First-principles data

formula & case & functional & remark & reaction energy of the ligand's uptake [eV] \\
\hline
HfF4 (100) with one HfF4 unit added & reaction HfCl* + F* + SiCl4(g) → HfCl2* + SiFCl3(g) at the added Hf atom (originally bonded to 6 F), 1.52 nm² cell & RPBE//r2SCAN+rVV10 & not checked against measurements & 0.41 \\
amorphous HfF4 & reaction Hf(CH3)2* + F* + CH4(g) → Hf(CH3)3* + HF(g) at a top Hf atom (originally bonded to 6 F), 1.39 nm² cell & ωB97M-V//r2SCAN+rVV10 & not checked against measurements; one site of one small amorphous model & 2.83 \\